Computed values

crystal	theory	remark	thermodynamic energy threshold E_thr at 0 K [eV]
gas-phase dissociative electron attachment e⁻ + Si(vinyl)Cl → Si(vinyl)⁻ + Cl	PBE0-D3(BJ)//ωB97X-D3(BJ)	not checked against measurements	3.28
gas-phase reaction e + ZnF → Zn⁺ + F + 2e	ωB97M-V//ωB97X-D3(BJ)	not checked against measurements	12.32
reaction RuBr2(CO)2(g) + e⁻ → RuBr(CO)2⁻(g) + Br(g)	r2SCAN-D4//ωB97X-D3(BJ)	not checked against measurements	-0.12
gas-phase ion-pair formation e⁻ + Zr(MeCp)2Me(OMe) → Zr(MeCp)Me(OMe)⁺ + MeCp⁻ + e⁻	r2SCAN-D4//ωB97X-D3(BJ)	not checked against measurements	7.91